Calculated properties

[HSE] Ga4CuIr3La2 [No. 115], under biaxial strain of +1% in the (110) plane: V/N = 19.0 Å^3/atom
[r²SCAN] TiSrH4 [No. 166], P = 4 GPa: V/N = 10.2 Å^3/atom
[PET-OMat-S (machine-learned potential)] ZnCd2SSe2 [No. 36], +2.4% uniaxial strain parallel to [100]: V/N = 26.5 Å^3/atom
[GGA-PBEsol] GaIn4Mg4 [No. 8]: V/N = 22.1 Å^3/atom